Computed values

formula	space group	case	method	remark	result
the gas-phase dissociation GaMe2(NH2) → GaMe(NH2) + CH3	-	-	PBE0-D3(BJ)//ωB97X-D3(BJ)	not checked against measurements	BDE(0 K) 3.18 eV
a free-standing (011) film of 8 cation layers cut from polar orthorhombic (Pca21) Hf0.5Zr0.5O2	-	polar axis c, Hf and Zr in alternate planes, with 3 HF taken up on each face per 37 Å² cell	PBEsol on r²SCAN+rVV10 geometries	not checked against measurements; includes the effect of the field from its faces' net charge	surface excess energy per unit area relative to the parent crystal and gaseous HF at 0 K, averaged over both sides -0.724 J/m^2; relative energy ΔE taking the bulk m-phase (P21/c) and isolated HF at 0 K as zero -156.4 meV per cation
RuAl	Pm-3m	step along [011] on the Al-ended (100) surface, unreconstructed, one layer high, from the vicinal (5 -1 1) surface with terraces 10.5 Å wide, second lowest-energy edge termination in PBEsol at midway chemical potentials, whose least coordinated atom is Al with 4 neighbours, with 1 more Al atom per period than the crystal and its terraces would have	LDA on rescaled PBEsol geometries	such dipoles came out smaller than the few measured ones	step-induced dipole moment μ per edge repeat (μ > 0 lowers the work function) -0.617 D
gaseous NbO(NH2)3⁻	-	doublet, anion of: triamidooxoniobium	ωB97X-D3(BJ)	-	lowest spin population (Hirshfeld) on an individual amido ligand 0.02; max Hirshfeld ρ_spin (one NH2 ligand) 0.07
Ru(0001), with a quarter layer of O in hcp hollows (2×2)	-	O atom (bonded to C, and to 2 Ru of the surface; accepting an H bond from O) of intact adsorbed hexafluoroacetylacetone (enol), coverage 0.99 per nm²	r²SCAN ΔSCF on r²SCAN+rVV10 geometries	its lab check passed, but had no case like this	EB(O 1s) (EF = 0, calibrated to one experimental line) 530.82 eV
low-density non-crystalline InGaZnO4 (mass density 5.24 g/cm³)	-	Ga atom (bonded to 4 O at 1.82 to 1.88 Å) (the lower in coupling of 2 such), undefected host, quenched structure no. 5	HSE06 on r²SCAN geometries	such values missed their lab check; a learned potential made the glass	C_Q (e²qQ/h) of ⁷¹Ga 12.7 MHz
Mo(110) (bare) versus SiOCH, represented by methylated amorphous SiO2 with 2.8 Si–CH3 and 1.4 OH per nm²	-	initial uptake of bis(ethylcyclopentadienyl)ruthenium after the inhibitor butanal (100 Pa; a full layer wherever it stays), p_precursor = 10 Pa	transition-state theory on optB88-vdW//r²SCAN+rVV10 (no better than guessing on published processes)	r2SCAN+rVV10 missed its lab check on sticking probabilities; first steps on ideal surfaces, not a film's selectivity; one patch of a glass that a learned potential made; the slab may have a lower form; this approach missed its lab check on selectivity; uptake on Mo(110) may be too high; uptake on SiOCH may be too high	log10[uptake rate on Mo(110) / uptake rate on SiOCH] at 250 °C -11.9; log10[uptake rate on Mo(110) / uptake rate on SiOCH] at 350 °C -10.8
reactant complex of the gas-phase reaction Al(CH3CH(CH3)O)(CH3)2 + Si(OH)(OSiH3)3 → Al(CH3CH(CH3)O)(CH3)(OH) + Si(CH3)(OSiH3)3	-	singlet; second reactant: a molecular model of a lone silanol; surface modeled: silica	ωB97X-D3(BJ)	-	d(Si–C) for the bond formed by the reaction 4.27 Å; Mayer bond order of the Si–C bond formed in the reaction 0.00